DFT results

According to r²SCAN, a (112̄0) slab of NbWSi₂C₄ in P3m1 (6.3 Å thick film) has a mean NN distance of 1.886 angstrom, a film thickness (nucleus to nucleus) of 5.094 angstrom and a shortest nearest-neighbor distance of 1.763 angstrom.
According to HSE, the (010) surface of Cd4HgSeTe4 in Cm (4.5 Å film) has a mean NN distance of 2.706 angstrom, a film thickness (nucleus to nucleus) of 2.881 angstrom and a shortest nearest-neighbor distance of 2.580 angstrom.
According to r²SCAN+D3(BJ), a 2D form of IrSF in P3m1 (1-layer-thick film) has a mean NN distance of 2.247 angstrom, a vertical height h between the lowest and highest atoms of 2.318 angstrom and a length of lattice vector a of 3.342 angstrom.
According to GGA-PBEsol, a (110) slab of Heusler Ni₂MnSn in Fm3̄m (6.3 Å thick film) has a mean NN distance of 2.514 angstrom, a film thickness (nucleus to nucleus) of 4.631 angstrom and a shortest nearest-neighbor distance of 2.453 angstrom.